Sc2TeSe2 [#71], point defect Mg_Sc by HSE => transition level above valence band (0/-1) 0.00 eV, transition level below conduction band (0/-1) 1.34 eV
Mo3W8Ta(100) slab [#12], outermost layer half a plane of TaMo, subsurface WMo by r²SCAN => work function 3.82 eV
MgRbAsI6 [#149], point defect Ge_As by r2SCAN+rVV10 with HSE06 band edges => unpaired electrons (charge +1) 0.00, unpaired electrons (charge 0) 1, unpaired electrons (charge -1) 0.00
SnSO4 [Pnma], (100) surface, ending in O (out of SO) over S (out of SO) and 2 O, from the bulk band edges by r2SCAN+rVV10 => ionization energy 8.26 eV
rock-salt lead sulfide, point defect Li_Pb by r2SCAN+rVV10 with HSE06 band edges => transition level above valence band (0/-1) 0.00 eV, transition level below conduction band (0/-1) 0.80 eV
AlTi3C [#221], neutral point defect v_C, at the C-rich extreme by r²SCAN => formation energy 2.40 eV
corundum-type indium oxide [#167], point defect Li_i, optimal growth conditions for forming the defect by r2SCAN with HSE06 band edges => formation energy with Fermi level in mid gap -0.75 eV
rutile zinc fluoride(110) slab, outermost layer F, subsurface Zn2F2, from the bulk band edges by HSE => ionization energy 10.42 eV
Rb2BeF4 (rubidium tetrafluoroberyllate) [#62], (001) surface plane, outermost layer Rb, subsurface 2 F, from the bulk band edges by HSE => electron affinity -0.92 eV
MoN2 (molybdenum dinitride) [#194], (10-12) surface plane, outermost layer MoN2, subsurface MoN2, from the bulk band edges by r²SCAN => electron affinity 3.80 eV
BaLa2In2O7 [P42/mnm], Ba and La on each other's sites, charge: 0 by r²SCAN => energy to exchange two nearby atoms 0.99 eV
Co3Fe(100) slab [#123], outermost layer half a plane of Co, subsurface FeCo by r²SCAN => tensile surface stress averaged over directions 0.7 N/m
Ba2Cu2O5 [Pna21], (110) surface, ending in O (out of BaO) over Cu, Ba, half a plane of O, Ba (out of BaO) and BaO by r²SCAN => filled surface states above valence top 0.27 eV, empty surface states below conduction bottom 0.69 eV, tensile surface stress averaged over directions 0.5 N/m
Sr4Bi2O9 [P21/c], Sr on Bi's site, site 2b at 0.5 0 0 by r2SCAN with HSE06 band edges (remark: further charges may be stable) => unpaired electrons (charge 0) 1, unpaired electrons (charge -1) 0.00, unpaired electrons (charge -3) 0.00
CaMoO4 (calcium molybdate) [#141], (101) surface plane, outermost layer Ca, subsurface 2 O by r²SCAN => filled surface states above valence top 0.15 eV, tensile surface stress averaged over directions 0.0 N/m
Sr2Ni(SeO3)3 [P-1], (001) surface, ending in O over Se, O, O and O by r2SCAN+U => surface energy 0.54 J/m2